Calculated properties

BaAg₂F₈ (I422) was studied in r2SCAN shifted to the HSE06 gap, where its refractive index at long wavelengths equals 1.64, its electronic permittivity equals 2.68, its refractive index at 589 nm equals 1.67, its birefringence at long wavelengths equals 0.145, its birefringence at 589 nm equals 0.162 and its Abbe number equals 23.

Within r2SCAN meta-GGA, NaEuPt₂P₂ (P6₃/mmc) is found to have a wavelength (dip in reflectance) of 390 nm and a reflectance (dip in reflectance) of 24 %.

Within r2SCAN meta-GGA, LaIrGa₂ (P2₁/m) is found to have a resistivity times mean free path along worst axis of 23.0 ×10⁻¹⁶ Ω m².

CsGaPu₂Cl₈ (P2/m) was studied in r2SCAN+rVV10, where its volume equals 28.9 Å³/atom.

Within r2SCAN meta-GGA, Sr₂AlOsO₆ (Fm3̄m) is found to have a Curie Weiss temperature of -529 K.

Within r2SCAN meta-GGA, ordered Zr₀.₅Ti₀.₅Ir (Cmcm) is found to have a shear modulus of 64.5 GPa, a Young's modulus of 175 GPa, a Poisson ratio of 0.36, a density of 13 g/cm³, a hydrostatic bulk modulus of 199 GPa and a universal anisotropy index of 2.7.

Within r2SCAN+rVV10, K3Na3SrI8 (R-3m) is found to have a nearest neighbours (Na–I) of 3.23 Å, a nearest neighbours (Sr–I) of 3.28 Å and a nearest neighbours (K–I) of 3.47 Å.

Within r2SCAN meta-GGA, MgRuRh6 (P4/mmm) is found to have a colour CIELAB (L*) of 90, a colour CIELAB (a*) of 1, a colour CIELAB (b*) of 3 and a colour CIELAB (C*) of 3.

Within r2SCAN+rVV10 shifted to the HSE06 gap, Rb₂UO₂S₂ (C2/m) is found to have a refractive index at 589 nm (at 18° from a) of 1.95, a refractive index at 589 nm (at 12° from c) of 2.16 and a refractive index at 589 nm (along b) of 2.47.

KVPS₅ (C2/m) was studied in r2SCAN+rVV10, where its net magnetic moment equals 0.12 μB/atom.

RbVSbI₆ (P312) was studied in r2SCAN+U+rVV10, where its mean Bader basin volume (Rb) equals 30.2 Å³, its mean Bader basin volume (V) equals 13.5 Å³, its mean Bader basin volume (Sb) equals 23.2 Å³ and its mean Bader basin volume (I) equals 51.6 Å³.

Within r2SCAN meta-GGA, Y2AlSi (Pmc21) is found to have a nearest neighbours (Al–Si) of 2.53 Å, a nearest neighbours (Y–Si) of 3.03 Å and a nearest neighbours (Y–Al) of 3.05 Å.

Within r2SCAN meta-GGA, AuSn₂ (Pbca) is found to have a states at the Fermi level of 0.32 per eV per atom.

Within r2SCAN meta-GGA, Sc₃MgIn₄ (I4/mmm) is found to have a permittivity at 633 nm (ε1) of 2.4 and a permittivity at 633 nm (ε2) of 20.

Within r2SCAN meta-GGA, Mo₂As₃ (C2/m) is found to have an elastic constant (C46) of -10.2 GPa.

K₂W(O₂)₄ (R3̄c) was studied in r2SCAN + SOC, where its valence spin splitting equals 0.00 meV, its valence spin splitting coefficient α equals 0.00 eV Å, its conduction spin splitting equals 0.00 meV and its conduction spin splitting coefficient α equals 0.00 eV Å.